{"compound": "gas-phase ion-pair dissociation e⁻ + SiHF2Br → SiHFBr⁺ + F⁻ + e⁻", "method": "ωB97M-V//ωB97X-D3(BJ)", "remark": "not checked against measurements", "0 K thermochemical limit for the reaction [eV]": 11.25}
{"compound": "gas-phase ion-pair dissociation e⁻ + TaO2H → TaO2⁺ + H⁻ + e⁻", "method": "ωB97M-V//ωB97X-D3(BJ)", "remark": "not checked against measurements", "0 K thermochemical limit for the reaction [eV]": 10.93}
{"compound": "the gas-phase dissociative electron attachment e⁻ + C2F5Br → CF2BrCF2⁻ (as loosely held pieces) + F", "system": "parent molecule: bromopentafluoroethane", "method": "CCSD(T)//ωB97X-D3(BJ)", "remark": "not checked against measurements", "0 K thermochemical limit for the reaction [eV]": 2.44}
{"compound": "gas-phase dissociative electron attachment e⁻ + GeMe3Br → GeMe3 + Br⁻", "method": "r2SCAN-D4//ωB97X-D3(BJ)", "remark": "not checked against measurements", "0 K thermochemical limit for the reaction [eV]": 0.53}
{"compound": "the gas-phase dissociative ionization e⁻ + W(CO)5 → W(CO)4⁺ + CO + 2 e⁻", "method": "ωB97M-V//ωB97X-D3(BJ)", "remark": "not checked against measurements; far from the other functionals", "0 K thermochemical limit for the reaction [eV]": 9.66}
{"compound": "gas-phase dissociative electron attachment e⁻ + GeMeF → GeF + CH3⁻", "method": "CCSD(T)//ωB97X-D3(BJ)", "remark": "not checked against measurements", "0 K thermochemical limit for the reaction [eV]": 2.73}
{"compound": "the gas-phase dissociative electron attachment e⁻ + GeMe3(CF3) → GeMe3⁻ + CF3", "method": "r2SCAN-D4//ωB97X-D3(BJ)", "remark": "not checked against measurements", "0 K thermochemical limit for the reaction [eV]": 2.16}
{"compound": "the gas-phase ion-pair formation e⁻ + iPrOH → CH3CHOH⁺ + CH3⁻ + e⁻", "system": "parent molecule: isopropanol", "method": "PBE0-D3(BJ)//ωB97X-D3(BJ)", "remark": "not checked against measurements", "0 K thermochemical limit for the reaction [eV]": 10.34}
{"compound": "the gas-phase ion-pair formation e⁻ + Lu(OH) → Lu⁺ + OH⁻ + e⁻", "method": "PBE0-D3(BJ)//ωB97X-D3(BJ)", "remark": "not checked against measurements", "0 K thermochemical limit for the reaction [eV]": 9.81}
{"compound": "gas-phase ion-pair formation e⁻ + SnH2(PMe3) → SnH(PMe3)⁺ + H⁻ + e⁻", "method": "r2SCAN-D4//ωB97X-D3(BJ)", "remark": "not checked against measurements", "0 K thermochemical limit for the reaction [eV]": 7.94}
{"compound": "gas-phase dissociative ionization e⁻ + SiH(OEt)3 → SiH(OEt)2 + OEt⁺ (rearranged) + 2 e⁻", "method": "ωB97M-V//ωB97X-D3(BJ)", "remark": "not checked against measurements", "0 K thermochemical limit for the reaction [eV]": 11.50}
{"compound": "dissociative (e,2e) reaction of gas-phase AlH2I leading to neutral AlH2 and the I⁺ ion", "method": "CCSD(T)//ωB97X-D3(BJ)", "remark": "not checked against measurements", "0 K thermochemical limit for the reaction [eV]": 13.84}
{"compound": "the gas-phase dissociative electron attachment e⁻ + InMeI → InMe⁻ + I", "method": "B2GP-PLYP-D3(BJ)//ωB97X-D3(BJ)", "remark": "not checked against measurements", "0 K thermochemical limit for the reaction [eV]": 1.59}
{"compound": "gas-phase ion-pair formation e⁻ + CuCp(NCMe) → CuCp⁻ + MeCN⁺ + e⁻", "system": "NCMe: acetonitrile", "method": "ωB97M-V//ωB97X-D3(BJ)", "remark": "not checked against measurements; a structure keeps a stray imaginary mode", "0 K thermochemical limit for the reaction [eV]": 12.54}
{"compound": "reaction W(NH2)3(g) + e⁻ → W(NH2)2(g) + NH2⁺(g) + 2e⁻", "method": "CCSD(T)//ωB97X-D3(BJ)", "remark": "not checked against measurements; a ground state's spin is unsure", "0 K thermochemical limit for the reaction [eV]": 15.21}
{"compound": "process e⁻ + OCH2CF3 → CF3⁻ + HCHO (DEA, gas phase)", "system": "parent molecule: 2,2,2-trifluoroethoxyl radical", "method": "PBE0-D3(BJ)//ωB97X-D3(BJ)", "remark": "not checked against measurements", "0 K thermochemical limit for the reaction [eV]": -0.57}
{"compound": "reaction GeCl(NH2)2(g) + e⁻ → GeCl(NH2)(g) + NH2⁺(g) + 2e⁻", "method": "r2SCAN-D4//ωB97X-D3(BJ)", "remark": "not checked against measurements", "0 K thermochemical limit for the reaction [eV]": 12.54}
{"compound": "PtO2⁻ formation by electron attachment to gas-phase PtO3 with loss of a neutral oxygen atom", "method": "ωB97M-V//ωB97X-D3(BJ)", "remark": "not checked against measurements", "0 K thermochemical limit for the reaction [eV]": -0.64}
{"compound": "gas-phase dissociative electron attachment e⁻ + MoO2(acac)2 → MoO(acac)2 + O⁻", "system": "acac: acetylacetonato", "method": "r2SCAN-D4//ωB97X-D3(BJ)", "remark": "not checked against measurements", "0 K thermochemical limit for the reaction [eV]": 4.48}
{"compound": "the gas-phase ion-pair formation e⁻ + MoH(CO)5 → Mo(CO)5⁺ + H⁻ + e⁻", "method": "PBE0-D3(BJ)//ωB97X-D3(BJ)", "remark": "not checked against measurements", "0 K thermochemical limit for the reaction [eV]": 9.21}
{"compound": "gas-phase dissociative ionization e⁻ + InH2(NHtBu) → InH(NHtBu) + H⁺ + 2 e⁻", "method": "B2GP-PLYP-D3(BJ)//ωB97X-D3(BJ)", "remark": "not checked against measurements", "0 K thermochemical limit for the reaction [eV]": 16.53}
{"compound": "gas-phase ion-pair dissociation e⁻ + CuF2 → CuF⁺ + F⁻ + e⁻", "method": "CCSD(T)//ωB97X-D3(BJ)", "remark": "not checked against measurements", "0 K thermochemical limit for the reaction [eV]": 10.98}
{"compound": "the gas-phase ion-pair formation e⁻ + Se(CF3) → Se⁻ + CF3⁺ + e⁻", "method": "PBE0-D3(BJ)//ωB97X-D3(BJ)", "remark": "not checked against measurements", "0 K thermochemical limit for the reaction [eV]": 9.68}
{"compound": "F atom elimination upon electron attachment to isolated HfF4(AsH3) yielding HfF3(AsH3)⁻ as fragments held weakly together", "method": "r2SCAN-D4//ωB97X-D3(BJ)", "remark": "not checked against measurements", "0 K thermochemical limit for the reaction [eV]": 6.03}